DFT results

| formula | space group | case | theory | result |
|---|---|---|---|---|
| ordered Cd0.5Zn0.5O | #122 | - | hybrid DFT (HSE06) | cell volume per atom 14 Å3/atom |
| LaSc2Ga2 | #139 | - | DFT-PBEsol | lowest zone-center optical phonon frequency (negative if imaginary) 107.2 1/cm; e-ph resistivity at room temperature (I ∥ ab) 63.91 uOhm cm; phonon-limited resistivity along the c axis at room temperature 30.66 uOhm cm; dimensionless electron–phonon coupling λel-ph 0.305; electron mean free path at room temperature 4.449 nm |
| GaAlP2 | C2/m | at 1 GPa | GFN1-xTB (tight binding) | cell volume per atom 23 Å3/atom |
| Ti4Al3 | #191 | - | TM | cell volume per atom 16 Å3/atom |